DFT results

With v2-sregTM, we obtain for a (010) slab of monoclinic Hf$_{2}$Se$_{3}$ (space group C2/c) (22.3 Å thin film) a D(E) averaged from about 0.2 eV below to about 0.2 eV above E$_{F}$ of 0.499 states/eV per atom. Calculations on a neutral Pt-on-Ir antisite in Sr6IrPt (space group P-31c) (32-atom cell, from the pure elements) with MACE-MPA-0 (machine-learned potential) yield an energy of formation of -1.5 eV. With DFT (PBEsol), we obtain for the (110) surface of BaCrO4 (space group I41/amd) (5.6 Å film) a surface energy σ of 0.3 J m⁻². With PBEsol+DMFT, we obtain for tetragonal NbWO$_{4}$ (space group I4$_{1}$md) a highest long-lived on-site d-electron moment in the paramagnetic (PM) phase of 0.099 μ_B and a max. instantaneous d moment of 1.432 μ_B. With DFT (PBEsol), we obtain for cubic IrCo$_{2}$Ga (space group F$\bar{4}$3m) a length of lattice vector a of 5.807 Å. Calculations on Ga$_\text{Co}$ in cubic MgTl$_{2}$CoF$_{6}$ (space group Fm$\bar{3}$m) (1-in-4 replacement) with DFT (r2SCAN) (remark: doubtful: two programs disagree under PBEsol) yield an average distance from the dopant site to its 6 nearest neighbors of 1.922 Å. Calculations on rhombohedral Ca$_{3}$Ni$_{7}$SiGe (space group R3m) with DFT (r2SCAN) yield a D(E) averaged from about 0.4 eV below to about 0.4 eV above E$_{F}$ of 0.546 states/eV per atom, a Voigt–Reuss–Hill shear modulus of 52.42 GPa, a Hill-averaged Young's modulus of 135.1 GPa, a Ca$_{3}$Ni$_{7}$Si$_{2}$–Ca$_{3}$Ni$_{7}$Ge$_{2}$ mixing energy (R$\bar{3}$m endmembers as reference) of 3.357 meV/atom, a Poisson's ratio (Hill) of 0.288 and a longitudinal acoustic velocity (polycrystalline average) of 5.467 km s⁻¹. With mTASK, we obtain for monoclinic Sn$_{3}$Pb$_{3}$O$_{8}$ (space group Pm) an average electron effective mass of 0.66 m0. Calculations on neutral F$_\text{i}$ in trigonal Cd$_{4}$Zn$_{4}$SSe$_{7}$ (space group P3m1) (relative to the pure elements, supercell of 48 atoms) with DFT (r2SCAN) yield an energy of formation of -1.8 eV. With DFT (r2SCAN), we obtain for the (101) surface of Y5Sn3 (space group I4/mcm) (10.8 Å film) a workfunction of 3.4 eV. With DFT (r2SCAN), we obtain for SrMo3W3S8 (space group P1) (remark: doubtful: the cells may differ in a second way, such as a distortion that only some of them made, so their differences needn't come from the stated change) a D(E) averaged from about 0.4 eV below to about 0.4 eV above E$_{F}$ of 0.382 states/eV per atom and a SrMo$_{6}$S$_{8}$–SrW$_{6}$S$_{8}$ mixing energy (R$\bar{3}$ endmembers as reference) of -13.62 meV/atom. Calculations on neutral Hf$_\text{Pt}$ in cubic MgHfPtPd (space group F$\bar{4}$3m) (32 atoms/cell) with DFT (LDA) yield a D(E) averaged from about 0.4 eV below to about 0.4 eV above E$_{F}$ of 0.642 states/eV per atom.